First-principles data

* Ta2Mo3C5 (tantalum molybdenum carbide) (No. 187): SevenNet-l3i5 (machine-learned potential) bulk modulus B 287 GPa
* Cu6AlPb intermetallic (No. 25): PET-OMAD-S (machine-learned potential) bulk modulus B 111 GPa